CoRhSi4 (space group P4/mmm, no. 123) was studied in r2SCAN, where its calculated band gap equals 0.00 eV.

Within PBEsol, BaRuFeO6 (space group P312, no. 149) (remark: doubtful) is found to have a lattice parameter a of 5.074 Å, a c-axis lattice parameter of 5.561 Å, a density ρ of 5.226 g/cc and a mean NN distance of 1.938 Å.

Within PBEsol, HfAsSb (space group P4/nmm, no. 129) is found to have a volume of 21.4 A^3/atom.

CaSc2Pd3 (space group P4/mmm, no. 123) (on the lattice of CaSc2Ni3) was studied in r2SCAN, where its calculated band gap equals 0.00 eV.